Computed values

crystal & space group & system & method & remark & result \\
\hline
Cs$_2$F$_6$IrK (110) & Fm$\bar{3}$m, cubic & 6.4 Å film & HSE & - & calculated E$_g$ (direct) 3.396 eV \\
BiPt$_2$Sb & P$\bar{6}$m2, hexagonal & neutral interstitial oxygen atom, 32-atom cell, from the pure elements & HSE & doubtful: it includes the strain energy of another functional's geometry & E$_{form}$ 0.27 eV \\
ClCsF$_2$ (100) & C2/m, monoclinic & 12.5 Å film & HSE & - & electron affinity 2.08 eV \\
C$_2$Nb$_3$ (0001) & R$\bar{3}$c, rhombohedral & 10.0 Å film & r2SCAN+SOC & - & DOS near E$_F$ (about ±0.2 eV) 0.611 states/eV per atom \\